Simulation summary

Task: estimate the r²SCAN+rVV10 result for La7C36O6 in P-31m, no. 162.
Answer: shear modulus of elasticity 86 GPa and Young's modulus E 212 GPa

Q: What does r²SCAN give for the (001) surface of Cu6Al19S32 in P-42m?
A: The work function is 5.48 eV.

Q: What does r²SCAN give for HfVOs in Imma?
A: The shear modulus of elasticity is 83 GPa and the Young's modulus E is 222 GPa.

Task: estimate the r²SCAN result for GaSbO4 in I41md.
Answer: volume per atom 10.8 Å³ per atom